DFT results

crystal & symmetry & system & method & defect formation energy [eV] \\
\hline
Mg5SeS4 & R-3m & neutral Mg vacancy, Mg-rich & r2SCAN & 4.52 \\
Ba3Ga2O6 & I4/mmm, #139 & neutral O vacancy, O-rich & r2SCAN & 2.40 \\
SrSiO3 & Pm-3m & neutral O vacancy, O-rich & HSE06 & 6.10 \\
calcium fluorosilicate & R-3, #148 & neutral Si vacancy, Si-rich & r²SCAN+rVV10 & 19.42 \\